Computed values

1. monoclinic Al2Ge2O7 in C2/c: r2SCAN shifted to the HSE06 gap long-wavelength refractive index 1.68, high-frequency relative permittivity 2.83, refractive index at a wavelength of 589 nm 1.70, long-wavelength birefringence 0.017, refractive-index anisotropy at 589 nm 0.018, Abbe number 62